[SevenNet-l3i5 (machine-learned potential)] Zn3RuFe2 (P4/mmm) (remark: doubtful: it relaxed to a cell whose proportions differ from the given one's by over 8%): volume = 13.2 Å³/atom